Simulation summary

Ga2PN in P4/mmm, No. 123, under biaxial strain of +2.4% in the (001) plane, other dimensions fixed; PBEsol (remark: without LO-TO splitting); highest optical phonon frequency at Γ: 390 cm-1
SnZn4Te2Se3 in Cm; PBEsol; electron band mass: 0.83 m0
CaZn2P in Cm, No. 8; PBEsol; lowest q = 0 optical phonon frequency ν_opt (minus sign if imaginary): 93.14 cm-1
In3Ga2As4Bi in R3m; PBEsol; formation energy per atom: -0.1 eV/atom
La2CoSi in R3m, No. 160; PET-OMat-S (machine-learned potential); formation energy per atom: -0.5 eV/atom
InAl3As3Bi in P3m1, No. 156; PBEsol; V/N: 26 Å3/atom
chalcopyrite AgAlS2 in I-42d, -1.2% biaxial strain in the (110) plane; PET-OMat-S (machine-learned potential); lowest q = 0 optical phonon frequency ν_opt (minus sign if imaginary): 32.03 cm-1
Sr6N2BiSb in Fm-3m, No. 225; LDA; VRH shear modulus G: 43.54 GPa; VRH Young's modulus: 103.0 GPa; highest zone-center phonon frequency of the computed cell: 401.3 cm-1; Poisson's ratio (Voigt–Reuss–Hill average): 0.183; polycrystalline P-wave velocity: 4.486 km/s; speed of sound (shear waves, polycrystal): 2.795 km/s
Sc4InGaN6 in P2/m, No. 10; PET-OMat-S (machine-learned potential); lowest q = 0 optical phonon frequency ν_opt (minus sign if imaginary): 78.96 cm-1
PtN2O2 in R-3m; rev-vdW-DF2; V/N: 14 Å3/atom
V2MoRh in Fm-3m, No. 225; vdW-DF2; V/N: 15 Å3/atom
InGaP2 in Cm; r2SCAN; P–neighbour distance averaged over the 4 closest atoms: 2.462 Å
Sr2Fe2OS2Cl2 in I4/mmm, No. 139, uniaxial strain ε = +1% along [001]; r2SCAN (remark: without LO-TO splitting); highest optical phonon frequency at Γ: 357 cm-1
Fe3Ni3Sb2As in P-6; SevenNet-0 (machine-learned potential) (remark: not the ground state); highest zone-center phonon frequency of the computed cell: 284.8 cm-1
NiAgIn in F-43m; optB88-vdW (remark: without LO-TO splitting); highest optical phonon frequency at Γ: 202 cm-1
ScMo5 in P4/mmm; r²SCAN+D3(BJ)-ATM; calculated band gap: 0.0 eV